Calculated properties

| crystal | space group | method | result | experimental value |
|---|---|---|---|---|
| monoclinic caesium phosphate (Cs3PO4) | Cm, No. 8 | PBEsol | density ρ 4.69 g/cm³ | - |
| monoclinic C1 Cl1 Y1 | C2/m, No. 12 | r²SCAN+rVV10 | density ρ 3.84 g/cm³ | - |
| δ-tantalum nitride | Fm-3m, No. 225 | r2SCAN | density ρ 15.21 g/cm³; DOS at the Fermi level 0.361 per eV per atom | density = 15.6 g/cm³ (δ, fcc) |
| cubic Na1 O4 Pt3 | Pm-3n, No. 223 | r2SCAN | density ρ 12.05 g/cm³; formation energy with respect to competing phases -26 meV atom⁻¹; E_coh 4.60 eV atom⁻¹; DOS at the Fermi level 0.13 per eV per atom | - |
| orthorhombic Ba1 In1 Te3 Y1 | Imm2, No. 44 | PBE | density ρ 5.35 g/cm³; formation energy with respect to competing phases 59 meV atom⁻¹; E_coh 3.83 eV atom⁻¹ | - |
| monoclinic B6 Mg2 Rh1 | C2/m, No. 12 | r2SCAN | density ρ 4.14 g/cm³; E_coh 5.24 eV atom⁻¹; DOS at the Fermi level 0.273 per eV per atom | - |
| rhombohedral F6 Ga1 Lu1 | R-3, No. 148 | r2SCAN | density ρ 5.14 g/cm³; E_coh 5.18 eV atom⁻¹ | - |
| YCuSi | P63/mmc | r2SCAN | density ρ 5.37 g/cm³; formation energy with respect to competing phases -66 meV atom⁻¹; E_coh 4.97 eV atom⁻¹; DOS at the Fermi level 0.41 per eV per atom | - |
| triclinic F4 Li1 O1 Ta1 | P1, No. 1 | r2SCAN | density ρ 5.02 g/cm³; formation energy with respect to competing phases 19 meV atom⁻¹; E_coh 5.65 eV atom⁻¹ | - |
| Sn2NbS2 | R3m | r2SCAN | density ρ 5.89 g/cm³; formation energy with respect to competing phases 83 meV atom⁻¹; E_coh 4.48 eV atom⁻¹; DOS at the Fermi level 0.36 per eV per atom | - |
| AcTh2N3 | Immm | PBEsol | density ρ 11.36 g/cm³; DOS at the Fermi level 0.35 per eV per atom | - |
| Ca2CoSi2O7 | P-421m | r2SCAN | density ρ 3.34 g/cm³; formation energy with respect to competing phases 38 meV atom⁻¹; E_coh 6.07 eV atom⁻¹ | - |
| orthorhombic B1 N1 Ti2 | Cmcm, No. 63 | r2SCAN | density ρ 4.96 g/cm³; formation energy with respect to competing phases 18 meV atom⁻¹; E_coh 6.52 eV atom⁻¹; DOS at the Fermi level 0.35 per eV per atom | - |
| Ba2CuO4 | I4/mmm | r2SCAN | density ρ 6.44 g/cm³; formation energy with respect to competing phases 64 meV atom⁻¹; E_coh 4.69 eV atom⁻¹; DOS at the Fermi level 0.34 per eV per atom | - |
| trigonal P2 Ru2 Th1 | P-3m1, No. 164 | PBEsol | density ρ 9.34 g/cm³; DOS at the Fermi level 0.66 per eV per atom | - |
| tetragonal chromium sulfide chloride (CrSCl) | I41md, No. 109 | r²SCAN+rVV10 | density ρ 3.38 g/cm³; formation energy with respect to competing phases 20 meV atom⁻¹; E_coh 3.99 eV atom⁻¹ | - |
| monoclinic Al1 Na1 S1 Se1 | C2/c, No. 15 | r2SCAN | density ρ 2.87 g/cm³; formation energy with respect to competing phases 4 meV atom⁻¹; E_coh 3.86 eV atom⁻¹ | - |
| monoclinic ordered SCl2I | C2/m, No. 12 | rev-vdW-DF2 | density ρ 3.06 g/cm³ | - |
| orthorhombic Ag1 Ca2 O3 | Immm, No. 71 | r²SCAN+rVV10 | density ρ 4.84 g/cm³; formation energy with respect to competing phases 97 meV atom⁻¹; E_coh 4.88 eV atom⁻¹; DOS at the Fermi level 0.10 per eV per atom | - |
| monoclinic Al6 O11 Sr4 Te1 | Cm, No. 8 | r2SCAN | density ρ 3.34 g/cm³; formation energy with respect to competing phases 37 meV atom⁻¹; E_coh 5.91 eV atom⁻¹ | - |
| orthorhombic thallium calcium bromide (TlCaBr3) | Cmcm, No. 63 | r²SCAN+rVV10 | density ρ 5.07 g/cm³; formation energy with respect to competing phases -22 meV atom⁻¹; E_coh 3.59 eV atom⁻¹ | - |
| rhombohedral calcium zirconium borate (CaZr(BO3)2) | R-3, No. 148 | r²SCAN+rVV10 | density ρ 3.68 g/cm³; formation energy with respect to competing phases 15 meV atom⁻¹; E_coh 7.00 eV atom⁻¹ | - |
| tetragonal Al1 Ca2 P3 Pt7 | I-4m2, No. 119 | r2SCAN | density ρ 11.99 g/cm³; formation energy with respect to competing phases -18 meV atom⁻¹; E_coh 5.45 eV atom⁻¹; DOS at the Fermi level 0.30 per eV per atom | - |
| LuMg2SbO6 | R3 | r2SCAN | density ρ 6.39 g/cm³; formation energy with respect to competing phases 13 meV atom⁻¹; E_coh 5.48 eV atom⁻¹ | - |